[r2SCAN meta-GGA] nickel monosilicide (NiSi) (space group Pnma), K_Si: K Bader charge = 0.56 e, magnetic moment on the K atom = 0 Bohr magnetons, trace of the relaxation volume tensor = 14.9 Å³, nearest K–Ni separation = 2.56 Å, nearest K–Si separation = 2.86 Å
[r2SCAN meta-GGA] single interstitial K atom in a-Ru50Zr50, geometry-optimized from the largest cavities, site average (remark: a learned potential made the glass): QTAIM charge of K at the saddle point of the hop with the smallest migration barrier = 0.49 e, Bader atomic volume of K at the saddle point of the lowest-barrier jump = 15.5 Å³, K magmom at the transition state of the easiest hop = 0 Bohr magnetons, distance between K and the closest neighboring atom at the saddle point of the lowest-barrier jump = 2.69 Å